Simulation summary

Within DFT-r2SCAN, SrSc2Ni9 (space group R-3m) is found to have a total magnetic moment per atom of 0.2 μB/atom.
Pd$_{2}$Ni$_{2}$Ti$_{2}$HfAs$_{4}$ (space group Pm, No. 6) was studied in DFT-r2SCAN, where its average volume of hafnium atoms by Bader partitioning equals 13.7 Å3, its average volume of titanium atoms by Bader partitioning equals 10.4 Å3, its average volume of nickel atoms by Bader partitioning equals 12.5 Å3, its average volume of palladium atoms by Bader partitioning equals 18.0 Å3 and its average volume of arsenic atoms by Bader partitioning equals 20.4 Å3.
Within DFT-r2SCAN, LiBC$_{4}$O$_{8}$ (space group Pnma, No. 62) is found to have a m$_{e}$* of 6.50 mₑ.
Within r2SCAN+rVV10, rhombohedral Cs3Bi3USe8 (space group R-3m) is found to have a magnitude of the U spin magnetic moment with spin-orbit coupling of 1.83 Bohr magnetons.
Rb2Ga2Se3 (space group C2/m) was studied in r2SCAN+rVV10, where its calculated direct band gap equals 1.59 eV.
Within r2SCAN+U, YMnW2O8 (space group P-1) is found to have a ratio of bulk to shear moduli (K/G) of 2.67, a P-wave velocity V$_{P}$ of 5.35 km/s, a shear wave velocity of 2.67 km/s, a Debye sound velocity v$_{D}$ of 3.00 km/s, a Debye temperature of 388 K and a lower limit of lattice thermal conductivity of 1.1 W/(m K).
Within r2SCAN shifted to the HSE06 gap, Al$_{2}$SrGe$_{2}$O$_{8}$ (space group P$\bar{3}$, No. 147) is found to have a long-wavelength index of refraction of 1.60, a high-frequency dielectric constant of 2.56, a n(589 nm) of 1.61, a long-wavelength birefringence of 0.006, a Δn at 589 nm of 0.005 and an Abbe number V$_{d}$ of 61.
Within r2SCAN+rVV10, AgCu$_{3}$In$_{4}$Te$_{8}$ (silver copper indium telluride) (space group P1, No. 1) is found to have a bulk modulus B$_{0}$ of 50 GPa.